Simulation summary

| Compound | Symmetry | Functional | Ionization energy [eV] |
|---|---|---|---|
| (100)-oriented orthorhombic Ba2BeSb2 surface | Ibam, No. 72 | r²SCAN+rVV10 | 2.80 |